Computed values

otherwise H-covered Si(001) with a (2×1) reconstruction, reaction SiHCl3(g) → SiCl3* + H* (dissociative adsorption) at the two atoms of one dimer (bare Si and bare Si), 2.36 nm² cell / transition-state theory on HSE06-D3(BJ)//r2SCAN+rVV10 with a ωB97M-V cluster correction (remark: r2SCAN+rVV10 missed its lab check on barriers) / log10 of the rate constant in s⁻¹ from the adsorbed state at 800 °C: 9.9 / log10 of the rate constant in s⁻¹ from the adsorbed state at 1000 °C: 10.2